Calculated properties

K5ThP3 [#12] was studied in r2SCAN+rVV10, where its mean atomic volume equals 34.9 Å^3/atom.

ScTiRh5P2 [#123] was studied in r2SCAN meta-GGA, where its mean atomic volume equals 14.4 Å^3/atom.